DFT results

compound; symmetry; theory; result
LiScCr2O8; I-4m2; r2SCAN meta-GGA; VB1–VB2 splitting 0.16 eV
PbAs2O4 (lead arsenite); P2_1/c; r2SCAN meta-GGA; "electron occupation of the 4p subshell per arsenic atom 1.8; centre of gravity of the occupied As 4p states with respect to the top of the valence band -3.91 eV; electron occupation of the 2p subshell per oxygen atom 4.9; centre of gravity of the occupied O 2p states with respect to the top of the valence band -3.32 eV"
ZrIrPtZn; I-4m2; r2SCAN meta-GGA; "magnitude of e²qQ/h at the Zn site 2.42 MHz; highest ν_NQR(Zn) 0.727 MHz"
ordered K0.5Li0.5GaH4; R-3; r2SCAN meta-GGA; "n-type DOS effective mass 2.9 mₑ; CB effective density of states at 300 K 1.3e+20 cm⁻³; energy of the next conduction band above the lowest one 0.36 eV; hole mass 1.6 mₑ; m*_DOS,h 5.4 mₑ; N_V (300 K) 3.1e+20 cm⁻³"
Ca3Fe2Ge3O12 garnet; -; r2SCAN+U; calculated band gap 2.8 eV
La4N2Te2Se; C2/m; r2SCAN+rVV10; "shortest La–N bond length 2.21 Å; shortest La–Se bond length 3.02 Å; shortest La–Te bond length 3.37 Å"
Sr4SbPO; I4mm; r2SCAN+rVV10; "single-crystal elastic constant C11 98.5 GPa; single-crystal elastic constant C12 26.9 GPa; single-crystal elastic constant C13 25.6 GPa; single-crystal elastic constant C33 81.1 GPa; single-crystal elastic constant C44 29.0 GPa; single-crystal elastic constant C66 34.4 GPa"
Sc3S2; R-3c; r2SCAN meta-GGA; "orbital-resolved DOS at E_F for Sc 3d (eV⁻¹ per Sc atom) 1.01; orbital-resolved DOS at E_F for S 3p (eV⁻¹ per S atom) 0.067"
Sc2IrZn; P4/mmm; r2SCAN meta-GGA; E_f -0.8 eV/atom
PbPdP2O7; Pnma; r2SCAN shifted to the HSE06 gap; "calculated blueshift of the absorption onset from the bandgap 1.48 eV; energy at which direct absorption first reaches 10 per micrometre 5.16 eV; absorption coefficient at 589 nm from direct transitions 0.00 per μm; maximum theoretical PV efficiency for a 0.5-micrometer-thick absorber (direct absorption only) 1.7 %"
CeFe(PO4)2; P-3; HSE06 hybrid DFT; calculated band gap 2.8 eV
C13H17NO2S; P-1; r2SCAN+rVV10; "n-type DOS effective mass 9.6 mₑ; CB effective density of states at 300 K 7.5e+20 cm⁻³; energy of the next conduction band above the lowest one 0.05 eV; hole mass 22 mₑ; m*_DOS,h 14 mₑ; N_V (300 K) 1.3e+21 cm⁻³"